DFT results

formula	system	functional	remark	result
(2×1)-reconstructed Si(100) surface with each dimer capped by one OH and one H and all OH on the same side of the row	band of the bend of OH bonded to Si (the higher in wavenumber of 2 such; one mode per cell) at the reacting site before the step O-H* + O-MoO2Cl* → (O)2MoO2* + HCl (earlier: MoO2Cl2 binds at O-H and loses Cl as HCl), 1.2 nm² cell	r2SCAN+rVV10	-	harmonic vibrational frequency 976 cm-1; ω_harm (D in place of H) 710 cm-1
hydroxylated monoclinic HfO₂(1̄11) with terminal and bridging OH densities of 2.3 and 2.3 nm⁻² respectively	band of the O-H stretch of hydrogen-bonded OH bonded to two Hf (one mode per cell) at the reacting site before the step O-H* + O-Hf(OH)3* → (O)2Hf(OH)2* + H2O (earlier: HfCl4 binds at O-H and loses Cl as HCl, then H2O replaces the grafted group's Cl with OH, releasing HCl (three times)), 1.3 nm² cell	rev-vdW-DF2	such values missed their lab check in r2SCAN+rVV10	harmonic vibrational frequency 2882 cm-1
β-Si3N4(0001) with 6.0 NH2 and 6.0 NH per nm²	band of the C-O stretch of CO bonded to Ru (the lower in wavenumber of 2 such; one mode per cell) at the reacting site after the step Ru(chd)(CO)3 → Ru(chd)(CO)2* + CO (chd = 1,3-cyclohexadiene), 1.5 nm² cell	r2SCAN+rVV10	such values missed their lab check in r2SCAN+rVV10; the product may have lower forms	harmonic vibrational frequency 1945 cm-1; ω_harm (D in place of H) 1944 cm-1
amorphous SiO₂ slab bearing 4.1 OH per square nanometer of surface	band of the Si-O stretch of O bonded to Hf and Si (mixed with the motion of the slab's own bonds; one mode per cell) at the reacting site after the step O-H* + HfCl4 → O-HfCl3* + HCl, 1.5 nm² cell	rev-vdW-DF2	such values missed their lab check in r2SCAN+rVV10; one small patch, and a learned potential made the glass; the product may have lower forms	harmonic vibrational frequency 1054 cm-1
Ge (germanium)	fluorine interstitial neighboring a substitutional sulfur impurity, at the measured lattice, charge +1, C3v symmetry, local vibrational mode: the only one, mainly a stretch of Ge-F	RPBE	the cell may be too small	harmonic frequency calculated in the 64-atom host supercell with one k-point 387 cm-1
Ru(0001) with 0.25 ML of O in hcp hollows, (2×2)	band of the antisymmetric Ti-O stretch of O bonded to three Ru and Ti (mixed with the Ru-O stretch of O bonded to three Ru and Ti; one mode per cell) at the reacting site after the step TiCl4 → TiCl3* + Cl*, 1.0 nm² cell	rev-vdW-DF2	such values missed their lab check in r2SCAN+rVV10; the product may have lower forms	harmonic vibrational frequency 507 cm-1
AlN (aluminium nitride)	interstitial nitrogen neighboring interstitial nitrogen, charge +2, Cs symmetry, local vibrational mode: the highest of 4, shared by the defect's N and N	r2SCAN	-	harmonic frequency 1431 cm-1; harmonic LVM frequency (defect nitrogen pair as ¹⁵N¹⁵N instead of ¹⁴N¹⁴N) 1385 cm-1; harmonic wavenumber ν̃ with one nitrogen-14 atom 1.34 Å from the defect's nitrogen replaced by nitrogen-15 1430 cm-1
GaN (gallium(III) nitride)	beryllium interstitial neighboring scandium on the gallium site, charge +2, Cs symmetry, local vibrational mode: the 6th highest of 7, in a phonon gap	r2SCAN	its lab check passed, but had no case like this	harmonic frequency 485 cm-1
4H-carborundum	scandium on the silicon site neighboring boron on the silicon site, 4H polytype, charge -1, Cs symmetry, local vibrational mode: the 2nd highest of 4, mostly of atoms other than the defect's B, in a phonon gap	r2SCAN	its lab check passed, but had no case like this	harmonic frequency 704 cm-1